DFT results

| Formula | Symmetry | Case | Functional | Remark | Result |
|---|---|---|---|---|---|
| PdCo2NiGe2 | P3m1 | (11-20) facet, 4.0 Å slab | EV93 | - | work function 4.05 eV |
| RuIrCu | - | (101) film, about 10 Å thick, with Ag for the outermost Cu | HSE06 | - | work function 4.53 eV |
| CoPdCuSn | P3m1 | - | HSE06 | doubtful: it includes the strain energy of another functional's geometry | formation energy 0.33 eV per atom |
| TaSn3S4Se4 | P2/m | neutral Se monovacancy (VSe) (next to 3 Sn), supercell size: 24 atoms | r2SCAN+D3(BJ) | - | mean outward shift of the defect site's first shell of neighbours -0.038 Å; largest shift of a host atom 0.323 Å |
| HfCoSi | Pnma | W dopant on a Hf site (WHf), 12.5% W substitution | r2SCAN+rVV10 | - | density of states within about 0.4 eV of the Fermi level 0.574 states/eV per atom |
| NaCdAs | Pnma | (001) facet, 12.0 Å slab | r2SCAN | - | mean distance to the nearest neighbour 2.773 Å; distance between the film's outermost nuclei 10.90 Å; shortest distance between two atoms 2.613 Å |
| KGeF2Cl | P2_1/m | - | PBEsol | - | elastic Debye temperature 169.6 K |
| Sc2V2O7 | C2/m | (010) facet, 13.3 Å slab | r2SCAN | - | magnetic moment 0.18 μB per atom |
| AgC4NH3I | P-1 | neutral C monovacancy (VC) (site 4 of 4), supercell size: 60 atoms | r2SCAN+D3(BJ) | - | mean outward shift of the defect site's first shell of neighbours -1.052 Å; largest shift of a host atom 1.147 Å |
| OsBiSe | P2_1/c | (010) facet, 9.6 Å slab | r2SCAN | - | surface energy 0.98 J/m² |
| Ti2V2GaS8 | Imm2 | (110) facet, 14.5 Å slab | SevenNet-l3i5 (machine-learned potential) | - | surface energy 0.25 J/m² |
| InN | F-43m | Br substituting for N, 1 in 16 | HSE06 | doubtful: it includes the strain energy of another functional's geometry | substitution energy 1.52 eV |